Formula	Space group	System	Theory	Remark	Result
Ag2RhBa	R-3m, #166	-	r2SCAN+SOC	-	density of electronic states g(E) within roughly 0.2 eV on either side of the Fermi level 0.490 states/eV per atom; average band velocity magnitude at E_F 5.122 10⁵ m/s
Ti4W	I4/m	-	r2SCAN meta-GGA	-	E_f 0.04 eV per atom
Fe3Al2Sn	P-3m1	-	PBEsol+DMFT	-	max. long-lived d moment (PM state) 0.452 μ_B; largest instantaneous d-shell moment m_inst 1.699 μ_B; QP mass enhancement 1.575
TiAg2Sb	P4/mmm	-	PET-OMAD-S (machine-learned potential)	-	Voigt–Reuss–Hill shear modulus 39.87 GPa; polycrystalline Young's modulus (Hill) 105.8 GPa; elastic stiffness constant C11 143.3 GPa; elastic stiffness constant C12 101.6 GPa; elastic stiffness constant C13 75.26 GPa; elastic stiffness constant C33 134.8 GPa
Zn5S4Te	R3m, #160	-	PET-MAD-S 1.6 (machine-learned potential)	without LO-TO splitting	maximum zone-center phonon frequency (no LO-TO splitting) 336 cm-1
Ni5Si	Cmmm	-	HSE06 hybrid DFT	-	calculated energy gap 0.00 eV
TiNaRb2OF5	I4mm, #107	-	r2SCAN meta-GGA	-	maximum zone-centre vibrational frequency of the computational cell 878.2 cm-1
AgBaF6	R-3m, #166	-	GGA-PBEsol	-	E_f -2.04 eV per atom
Au2LaSi2	I4/mmm, #139	-	WC	-	density of electronic states g(E) within roughly 0.2 eV on either side of the Fermi level 0.275 states/eV per atom
B2 MnZn	-	cell parameters taken from TaMn	HSE06 hybrid DFT	without LO-TO splitting	maximum zone-center phonon frequency (no LO-TO splitting) 235 cm-1
AlCuAgTe3	P1, #1	-	MS-PBEl	doubtful: it includes the strain energy of another functional's geometry	E_f -0.24 eV per atom
MnAlF5	Immm	+2.4% biaxial strain in the (100) plane, other dimensions held	HSE06 hybrid DFT	-	minimum optical phonon frequency ω_min at the Γ point (imaginary modes negative) 94.40 cm-1